First-principles data

ordered In0.25Ga0.75P0.25Sb0.75 in P3m1, #156 | HSE06 | N(E) within ~0.2 eV of EF: 0.040 states/eV per atom
Rh9TiTa2 in P-3m1, #164 | PBEsol | bulk modulus B: 283 GPa
half-Heusler PbPtZr | r²SCAN | bulk modulus B: 134 GPa
IrHf in P4/mmm, #123 | HSE12s | lowest q = 0 optical phonon frequency ν_opt (minus sign if imaginary): 127.2 cm⁻¹
Mn3CrTa2 in R-3m, #166 | vdW-DF-cx | computed band gap Eg: 0.00 eV
InRuZr2 in P4/mmm, #123, lattice fixed to that of Zr2FeIn | HISS (remark: doubtful: it relaxed to a cell whose proportions differ from the given one's by over 8%; without LO-TO splitting) | highest optical phonon frequency at Γ: 219 cm⁻¹
GaCuS2 in Cc, #9 | r²SCAN | ΔHf: -0.72 eV/atom
Mg2Cd2STe3 in Cm | PBEsol | lowest q = 0 optical phonon frequency ν_opt (minus sign if imaginary): 32.10 cm⁻¹
ordered CuTa0.25Nb0.75O3 in C2, #5 | PBEsol (remark: doubtful: two programs disagree under PBEsol) | CBM effective mass: 1.89 mₑ
Ru2Ni in P-3m1, #164, lattice fixed to that of NiCu2 | r²SCAN | room-temperature resistivity: 10.0 μΩ cm
Au3Ta in P4/nmm, #129 | PBEsol | volume: 17.2 Å3/atom
WCrMo8 in P-1, #2 | HSEsol | N(E) within ~0.4 eV of EF: 0.477 states/eV per atom | ΔH_mix relative to Mo4Cr (I4/m) and Mo4W (I4/m): 9.811 meV per atom
ZnMg2O3 in P-6m2, #187, -1% (0001) biaxial strain | GW (G0W0@r²SCAN) | computed Eg (direct): 4.670 eV
BiLaO2Br2 in P4mm, #99, lattice fixed to that of LaBiO2Cl2 | r²SCAN | mean nearest-neighbour (NN) spacing: 2.605 Å | average distance from the Br site to its first coordination shell: 3.315 Å
Sn2NiRhCa in I-4m2, #119 | r²SCAN | lowest q = 0 optical phonon frequency ν_opt (minus sign if imaginary): 62.53 cm⁻¹
AgSrSi3 in I4mm, #107, -1.2% (110) biaxial strain | r²SCAN | N(E) within ~0.2 eV of EF: 0.227 states/eV per atom | E_strained − E_unstrained: 2.154 meV per atom | average in-plane stress (tensile positive): -1.498 GPa